Relaxed structures from a DFT study of the reaction O-H* + SnMe(NMe2)3 → O-Sn(NMe2)3* + CH4 (first ligand exchange) on hydroxylated rutile SnO2(110), with 4.7 terminal OH and 4.7 bridging OH per nm²

They can include metastable forms and reference structures, such as a clean host or a free molecule. Learned potentials proposed many of the starting structures, and made any amorphous part.

A slab (C6H41N3O108Sn49), relaxed in r2SCAN+rVV10 with the first 90 atoms held:
207
Lattice="11.7086 0 0 4.0184 10.9974 0 0 0 35" pbc="T T F"
H 0.828 0.143 6.003
H 3.453 1.976 6.006
H 6.062 3.806 6
H 8.692 5.643 6.003
H 11.317 7.475 6.007
H 13.927 9.304 6.001
O 2.922 1.295 6.444
O 5.537 3.125 6.444
O 8.164 4.962 6.444
O 10.786 6.794 6.445
O 13.402 8.622 6.445
O 4.319 10.459 6.444
H 6.565 1.755 6.693
H 9.187 3.588 6.692
H 11.807 5.422 6.694
H 2.718 7.256 6.695
H 5.341 9.089 6.694
H 7.963 10.921 6.693
O 7.095 1.01 7.107
O 9.716 2.843 7.107
O 12.337 4.676 7.109
O 3.249 6.51 7.108
O 5.871 8.343 7.108
O 8.492 10.176 7.108
O 9.669 0.12 8.24
O 12.29 1.953 8.241
O 3.202 3.786 8.242
O 5.824 5.618 8.24
O 8.445 7.452 8.241
O 11.066 9.284 8.242
Sn 2.659 1.777 8.392
Sn 5.279 3.61 8.392
Sn 7.901 5.443 8.391
Sn 10.522 7.275 8.392
Sn 13.143 9.109 8.392
Sn 4.056 10.942 8.392
Sn 8.5 1.793 8.464
Sn 11.122 3.626 8.466
Sn 2.034 5.459 8.466
Sn 4.655 7.292 8.465
Sn 7.277 9.125 8.466
Sn 9.898 10.958 8.466
O 4.719 1.633 8.638
O 7.339 3.466 8.635
O 9.961 5.299 8.638
O 12.582 7.132 8.638
O 3.494 8.965 8.635
O 6.116 10.798 8.637
O 7.262 0.776 9.745
O 9.883 2.609 9.745
O 12.504 4.442 9.746
O 3.417 6.274 9.746
O 6.038 8.107 9.745
O 8.659 9.94 9.746
O 11.658 0.071 10.449
O 2.571 1.904 10.45
O 5.192 3.738 10.449
O 7.813 5.57 10.449
O 10.434 7.403 10.45
O 13.056 9.236 10.45
Sn 1.314 0.911 11.747
O 5.114 1.058 11.712
Sn 3.936 2.744 11.747
O 7.735 2.891 11.712
Sn 6.556 4.577 11.747
O 10.356 4.724 11.713
Sn 9.178 6.41 11.747
O 12.977 6.557 11.713
Sn 11.799 8.243 11.747
O 3.89 8.39 11.713
Sn 14.42 10.076 11.748
O 6.511 10.223 11.714
Sn 7.173 0.904 11.802
Sn 9.794 2.737 11.802
Sn 12.415 4.57 11.802
Sn 3.328 6.403 11.802
Sn 5.949 8.236 11.802
Sn 8.57 10.069 11.802
O 9.226 0.759 11.857
O 11.847 2.592 11.857
O 2.76 4.425 11.858
O 5.381 6.258 11.858
O 8.002 8.091 11.858
O 10.623 9.924 11.857
O 2.657 1.782 13.054
O 5.278 3.615 13.054
O 7.899 5.448 13.054
O 10.52 7.28 13.054
O 13.141 9.114 13.054
O 4.054 10.947 13.054
O 7.119 0.978 13.848
O 9.745 2.814 13.846
O 3.28 6.46 13.847
O 5.904 8.296 13.84
O 8.525 10.149 13.844
O 12.372 4.631 13.851
O 9.645 0.169 15.04
O 11.033 9.331 15.037
Sn 11.692 0.015 15.11
Sn 2.602 1.845 15.109
Sn 8.468 1.846 15.148
O 12.259 1.994 15.058
Sn 5.229 3.682 15.095
O 3.172 3.822 15.063
Sn 7.857 5.519 15.096
O 5.8 5.664 15.055
Sn 4.615 7.339 15.145
Sn 10.48 7.353 15.112
O 8.426 7.5 15.053
Sn 7.248 9.18 15.125
Sn 13.093 9.182 15.098
Sn 5.845 0.013 15.162
O 4.662 1.695 15.196
O 7.289 3.533 15.189
Sn 11.09 3.681 15.157
O 9.915 5.368 15.189
Sn 13.707 5.507 15.159
O 12.532 7.19 15.174
O 3.45 9.026 15.169
O 6.061 10.857 15.187
O 9.828 2.694 16.445
O 5.99 8.204 16.421
O 7.205 0.862 16.451
O 12.45 4.525 16.468
O 3.359 6.35 16.454
O 8.578 10.027 16.455
O 5.144 3.798 17.147
O 7.792 5.645 17.149
O 13.022 9.287 17.12
O 11.615 0.107 17.18
O 2.502 1.931 17.177
O 10.426 7.48 17.18
O 5.06 1.12 18.29
O 7.676 2.955 18.274
O 10.308 4.786 18.274
O 3.856 8.43 18.272
Sn 3.898 2.785 18.413
Sn 6.536 4.625 18.41
Sn 9.166 6.471 18.432
O 12.96 6.609 18.355
Sn 5.9 8.295 18.444
O 6.456 10.263 18.394
Sn 1.243 0.936 18.488
Sn 7.134 0.963 18.508
Sn 9.739 2.817 18.496
Sn 12.37 4.641 18.532
Sn 3.289 6.471 18.519
Sn 11.814 8.317 18.492
Sn 8.527 10.14 18.514
Sn 14.366 10.102 18.468
O 9.201 0.834 18.637
O 5.392 6.296 18.562
O 10.577 9.969 18.625
O 11.813 2.633 18.676
O 2.738 4.453 18.675
O 7.964 8.132 18.686
O 13.129 9.164 19.74
O 2.69 1.76 19.796
O 5.302 3.593 19.786
O 7.929 5.423 19.79
O 10.545 7.246 19.818
O 4.073 10.866 19.835
H 5.834 2.852 20.192
H 8.46 4.68 20.198
H 11.071 6.494 20.222
H 3.177 1.043 20.272
O 6.865 1.43 20.47
O 9.453 3.259 20.468
O 12.036 5.064 20.485
O 3.436 6.757 20.527
O 5.506 8.418 20.499
O 8.358 10.599 20.496
H 4.851 7.666 20.643
H 6.246 0.779 20.837
H 8.806 2.635 20.83
H 11.421 4.406 20.839
H 3.287 5.924 20.99
H 8.18 9.817 21.031
H 13.885 9.262 21.134
H 11.549 1.912 21.34
H 9.686 0.556 21.442
H 1.335 2.79 21.65
Sn 4.744 9.986 21.649
N 14.305 9.626 22.034
C 12.359 2.036 22.056
N 1.342 0.788 22.303
H 6.276 7.243 22.333
C 13.583 10.891 22.298
H 12.518 10.686 22.424
H 3.234 1.649 22.618
H 2.922 7.729 22.885
H 11.931 2.439 22.988
H 12.975 8.351 23.043
C 2.531 0.961 23.108
C 14.034 8.618 23.075
H 9.96 0.372 23.194
H 3.036 0.009 23.267
C 5.944 7.589 23.308
N 5.493 8.963 23.261
H 5.164 6.9 23.676
H 6.794 7.5 23.999
H 2.288 1.387 24.093
H 14.277 9.019 24.058
H 4.777 10.47 24.544
C 5.214 9.469 24.586
H 4.52 8.818 25.142
H 6.133 9.538 25.187
